DFT results

Q: What does MVS give for BaSrGeTe5 in P1, No. 1?
A: The density of electronic states g(E) within roughly 0.4 eV on either side of the Fermi level is 0.086 states/eV per atom.

Task: estimate the r2SCAN result for ordered Mg0.6Zn0.4 in Immm, No. 71.
Answer: density of electronic states g(E) within roughly 0.4 eV on either side of the Fermi level 0.296 states/eV per atom

Task: estimate the PBEsol result for PdPtZn10 in C2/m.
Answer: density of electronic states g(E) within roughly 0.4 eV on either side of the Fermi level 0.243 states/eV per atom

Q: What does BEEF-vdW give for La2AlPtGe2 (lanthanum aluminum platinum germanide) in Pc, No. 7?
A: The density of electronic states g(E) within roughly 0.4 eV on either side of the Fermi level is 0.614 states/eV per atom and the alloy formation enthalpy from the I41md parent compounds LaAlGe and LaPtGe is 17.76 meV atom⁻¹.